Task: estimate the HSE06 on r²SCAN geometries result for a Zn atom (bonded to 4 O; 2.48 Å from the defect) at an O vacancy (charge +2; the missing O was bonded to 1 Ga and 2 Zn; nearest metals Zn at 2.2 Å, Ga at 2.3 Å, Zn at 2.5 Å, Zn at 3.1 Å and Ga at 3.7 Å) in reduced-density amorphous InGaZnO$_{4}$ (ρ = 5.53 g cm⁻³) (remark: such values missed their lab check; a learned potential made the glass).
Answer: ⁶⁷Zn NQCC (C_Q) -25.0 MHz